Simulation summary

| Formula | Space group | System | Functional | Remark | Effective mass of electrons [m_e] |
|---|---|---|---|---|---|
| CaC4S4 | I41/amd | - | GGA-PBEsol | doubtful | 0.88 |
| Ca2OS | R-3m | - | optB88-vdW | - | 0.49 |
| ZnIn2GeO6 | R3 | - | r2SCAN+D3(BJ) | - | 0.22 |
| CsZnI3 | Cmc21 | - | MS-B86bl | - | 0.42 |
| Zn3CdGa2P2N8 | P1 | - | vdW-DF-cx | - | 0.28 |
| CdSiSb2 | I-42d | - | r²SCAN | - | 0.04 |
| Cu4Cd2SiGeS8 | Pm | - | WC | - | 0.14 |
| In2Se2S | Cm | - | HSE06+D3(BJ) | - | 0.14 |
| Al2S2Se | I41md | - | DFT-LDA | - | 0.33 |
| Y4GeO8 | C2/m | - | GGA-PBEsol | - | 0.59 |
| Cd3Nb2O8 | C2/m | - | r2SCAN+D3(BJ)-ATM | - | 0.69 |
| SnHfSi2O7 | C2 | - | GGA-PBEsol | - | 1.16 |
| CsKLi2O2 | Cm | - | r²SCAN | - | 0.49 |
| ScInN2 | C2/m | - | EV93 | - | 0.49 |
| Rb2CsIrCl6 | I4/m | - | r²SCAN | doubtful | 1.05 |
| Ca6HfSe8 | Fm-3m | - | r²SCAN | - | 0.57 |
| MgCd4SeS4 | I-4 | - | GGA-PBEsol | - | 0.14 |
| Sr2BN2I | R-3m | - | GGA-PBEsol | - | 0.37 |
| GaBrI2 | C2/m | - | DFT-LDA | - | 0.38 |
| Cs2Ag2TiS4 | C222 | - | r²SCAN | - | 0.81 |
| CsRbAgCl7 | I-4m2 | - | r2SCAN+D4 | - | 0.47 |
| SrCa3SiGeO8 | C2 | - | GGA-PBEsol | - | 0.43 |
| AgCuCdSiSe4 | I-4 | - | HSE | - | 0.14 |
| NaLiBe2P2 | P-3m1 | - | WC | - | 0.40 |
| BaCaBiBr | R-3m | - | r²SCAN | - | 0.67 |
| In3GaAl2P6 | P3m1 | - | GGA-PBEsol | - | 0.13 |
| TeSeO6 | R-3 | 1 + 1 superlattice | TASK | - | 0.55 |
| YAgSe2 | P-3m1 | - | r²SCAN | - | 0.63 |
| CoNiVSi3 | I212121 | - | r²SCAN | doubtful: the gap is so narrow that the bands may be inverted | 0.50 |
| HgSc4As4S | R3m | - | r²SCAN | - | 0.43 |
| Mg2BeHgZn2Te6 | C2 | - | r²SCAN | - | 0.17 |
| Cd2HfSnO6 | R3 | - | BEEF-vdW | - | 0.26 |